amorphous multicomponent oxide with In, Ga and Zn cations in a mole ratio of 10:1:1, O atom (bonded to 3 In at 2.07 to 2.09 Å), sample 6, generated by quenching, no defect introduced
functional: LAK on r2SCAN geometries
remark: such values missed their lab check; a learned potential made the glass
quadrupole coupling C_Q of ¹⁷O: 4.36 MHz